Within r²SCAN+U, Ra3BaCo4O12 (Imm2) is found to have a relative mass loss Δm/m0 for the first O2 release step of 1.3 %.